DFT results

formula	space group	system	theory	remark	result
Bi2MgO5	Pbca, orthorhombic	vacant Mg site (VMg), in equilibrium with the phases into which the crystal would decompose	r2SCAN with HSE06 band edges	further charges may be stable	defect formation energy with EF halfway between the VBM and CBM 2.55 eV
calcium magnesium silicide (CaMgSi)	Pnma, orthorhombic	(001) face, Ca termination above Si	r²SCAN	-	perpendicular relaxation of the outermost calcium atoms away from the slab's central plane -0.04 Å
La3ZnN	R-3c, rhombohedral	(01-12) face, LaZn termination above La	r2SCAN+rVV10	-	WF 2.55 eV
Y4Zr3O12	P-1	Mg on Y's site, site 2i at 0.3 0.13 0.61	HSE06	-	(2+/+) thermodynamic transition level above the valence band edge 0.71 eV; (2+/+) thermodynamic transition level below the conduction band edge 5.12 eV; (+/−) thermodynamic transition level above the valence band edge 1.06 eV; (+/−) thermodynamic transition level below the conduction band edge 4.77 eV
Sr2TaN3	C2/c	interstitial N, in the growth that favours it most	r2SCAN with HSE06 band edges	further charges may be stable	E_form at the VBM (q = -3) 10.40 eV
Sr2ScTaO6	P21/c	Ti on Ta's site	r2SCAN with HSE06 band edges	further charges may be stable	emission FWHM at room temperature for electron capture in charge state 0 0.65 eV
zircon lutetium vanadate	-	antisite vanadium on the Lu sublattice	r2SCAN with HSE06 band edges	-	ZPL position for electron capture by a center of charge +1 2.29 eV; structural relaxation energy after a defect of charge +1 captures an electron 0.72 eV; mean phonon energy ħω for electron capture at q = +1 82 meV; Huang–Rhys factor (lower bound) for electron capture in the +1 charge state 8.8; classical ΔEb for nonradiative electron capture at charge +1 0.85 eV; emission maximum assuming radiative electron capture by a center of charge +1 1.56 eV
Ca4Hf4O11	Pm, monoclinic	(010) face, Ca2O termination above 2 O, from the bulk band edges	HSE06	-	E_vac − E_CBM 1.64 eV